Computed values

amorphous InGaZnO4 cooled from the melt at 3 K/ps, Ga atom (bonded to 5 O; 3.26 Å from the defect) at an O vacancy holding two H (charge 0; as two H on metals; the missing O was bonded to 2 In, 1 Ga and 1 Zn; nearest metals Ga at 1.7 Å, Zn at 2.0 Å, In at 2.2 Å, In at 2.6 Å and Zn at 3.3 Å)
functional: r²SCAN
remark: such values missed their lab check; a learned potential made the glass
quadrupole coupling C_Q of ⁷¹Ga: 15.6 MHz
field-gradient asymmetry η: 0.56